baddeleyite-type HfO2, F_i–Nb_Hf pair, charge +1, spin 1/2, about C1 symmetry, nucleus: Hf with 7 O at 2.04 to 2.24 Å, 4.23 Å from the atom with the most spin; PBEsol on HSE06 geometries (remark: the isotropic part lacks core polarization); A_iso(¹⁷⁷Hf) 9.92 MHz; dipolar ¹⁷⁷Hf hyperfine coupling constant T (A∥ = a_iso + 2T) 2.98 MHz